DFT results

r2SCAN+rVV10 predicts that the band of the O-H stretch of weakly hydrogen-bonded OH bonded to Si (the lower in wavenumber of 2 such; one mode per cell) at the reacting site before the step O-HfCl3* + NH3 → O-HfCl2(NH2)* + HCl (earlier: HfCl4 binds at O-H and loses Cl as HCl) on alpha-cristobalite SiO2 (101) surface carrying 4.9 × 10¹⁴ single silanols/cm² (cell area 1.6 nm²) (remark: such values missed their lab check in r2SCAN+rVV10; rough for a hydrogen-bonded group) has an anharmonic wavenumber estimated from a Morse potential of 3417 cm^-1.